DFT results

At the DFT-PBEsol level, BaTiO3 in the perovskite structure with 2 La and 2 Sc substituting for Ba and Ti, respectively, per 8 f.u. (one quasi-random cell, stress-free, space group Cm, pseudocubic axes a ≤ b ≤ c) (remark: the same calculation in PBEsol on the r2SCAN+rVV10 structure missed its lab check) shows an ion-clamped dielectric constant in the a direction of 5.71, an electronic dielectric constant ε_∞ along b of 5.71 and an optical permittivity ε_∞ along c of 5.71.
According to DFT (LDA), Ca-alloyed rock-salt BaO containing 1 Ca in place of Ba per 16 formula units (stress-free, space group R3m, pseudocubic axes a ≤ b ≤ c) (remark: the same calculation in PBEsol on the r2SCAN+rVV10 structure missed its lab check) has an ion-clamped dielectric constant in the a direction of 4.29, an electronic dielectric constant ε_∞ along b of 4.29 and an optical permittivity ε_∞ along c of 4.29.
At the PBEsol on r2SCAN+rVV10 geometries level, 16-formula-unit rock-salt MgO supercell with 2 Ge_Mg and 2 V_Mg (lowest arrangement found, stress-free, space group P4mm, pseudocubic axes a ≤ b ≤ c) (remark: this method missed its lab check) shows an ion-clamped dielectric constant in the a direction of 3.38, an electronic dielectric constant ε_∞ along b of 3.26 and an optical permittivity ε_∞ along c of 3.26.
According to PBEsol on r2SCAN+rVV10 geometries, phosphorus-doped, titanium-deficient rutile TiO2 (4 P_Ti and 1 Ti vacancy per 12-formula-unit supercell) (lowest arrangement found, stress-free, space group C2, the ideal rutile cell's axes a ≤ b) (remark: this method missed its lab check; the rutile cell is partly reconstructed) has an ion-clamped dielectric constant in the a direction of 4.85, an electronic dielectric constant ε_∞ along b of 5.04 and an optical permittivity ε_∞ along c of 4.79.
At the DFT-PBEsol level, perovskite KTaO3 with 4 Nb for Ta in 8 formula units (one quasi-random cell, stress-free, space group Cc, pseudocubic axes a ≤ b ≤ c) (remark: the same calculation in PBEsol on the r2SCAN+rVV10 structure missed its lab check) shows an ion-clamped dielectric constant in the a direction of 5.58, an electronic dielectric constant ε_∞ along b of 5.58 and an optical permittivity ε_∞ along c of 5.58.
At the DFT (LDA) level, 16-formula-unit rock-salt MgO supercell with 4 Al_Mg and 2 V_Mg (lowest arrangement found, stress-free, space group C2/m, pseudocubic axes a ≤ b ≤ c) (remark: the same calculation in PBEsol on the r2SCAN+rVV10 structure missed its lab check) shows an ion-clamped dielectric constant in the a direction of 3.10, an electronic dielectric constant ε_∞ along b of 3.06 and an optical permittivity ε_∞ along c of 3.06.
At the DFT (LDA) level, perovskite SrZrO3 with 1 Y for Zr and 1 F for O in 8 formula units (lowest arrangement found, stress-free, space group P1, pseudocubic axes a ≤ b ≤ c) (remark: the same calculation in PBEsol on the r2SCAN+rVV10 structure missed its lab check) shows an ion-clamped dielectric constant in the a direction of 4.42, an electronic dielectric constant ε_∞ along b of 4.53 and an optical permittivity ε_∞ along c of 4.53.
At the DFT (LDA) level, perovskite CaTiO3 with 1 C for Ti in 8 formula units (stress-free, space group P1, pseudocubic axes a ≤ b ≤ c) (remark: the same calculation in PBEsol on the r2SCAN+rVV10 structure missed its lab check) shows an ion-clamped dielectric constant in the a direction of 5.48, an electronic dielectric constant ε_∞ along b of 5.47 and an optical permittivity ε_∞ along c of 5.52.